compound & symmetry & system & method & result \\
\hline
ZnAl$_6$As$_4$Se$_4$ & Pm & substitutional Be on the Al site (Be$_{\mathrm{Al}}$) & the study of a defect (r2SCAN+rVV10, against HSE06's band edges) & defect formation energy at mid-gap under the most favorable growth conditions 0.22 eV \\
Ti2ReBe & P4/mmm & - & r²SCAN & rigidity modulus 73 GPa; Young modulus 192 GPa \\
Ca$_2$WH$_6$ & R$\bar{3}$m & - & r²SCAN & heat of formation -0.33 eV atom⁻¹ \\
BeSnP$_2$ & P$\bar{4}$m2 & - & r2SCAN+rVV10 & mean atomic volume 19.9 Å³/atom \\
Mo$_2$SiB$_2$ & I$\bar{4}$m2 & - & r²SCAN & magnetic moment per atom 0.00 μ_B/atom \\
GaAl$_6$Sb$_7$ & I$\bar{4}$m2 & H at an interstitial site (H$_{\mathrm{i}}$) & r2SCAN+rVV10, against HSE06's band edges & distance of the deepest charge transition level from the closer band edge 0.55 eV; E$_C$ − E$_D$ 1.03 eV; acceptor charge transition level referenced to the VBM 0.55 eV; formation energy of interstitial H⁺ with the Fermi level at the valence band maximum 1.38 eV \\
LaTh$_3$C$_4$ & R$\bar{3}$m & - & r²SCAN & mean atomic volume 19.3 Å³/atom \\
RbTcO$_3$ & Pm$\bar{3}$m & - & r2SCAN+rVV10 & ρ 6.35 g/cm3; formation energy with respect to competing phases 61 meV per atom; cohesive energy 4.97 eV atom⁻¹; total DOS at the Fermi energy 0.31 per eV per atom \\